Computed values

r²SCAN predicts that C on Si's site near the interface of SiO2 on 4H-SiC(11-20) (0.9 Å into the 4H-SiC from interface 1) (remark: one site in one model; shallow levels aren't counted) has a stable charge state in the p-type limit (EF at the top of the 4H-SiC valence band) of 0.00 e and a stable charge q for a Fermi energy at the 4H-SiC conduction-band edge of -1 e.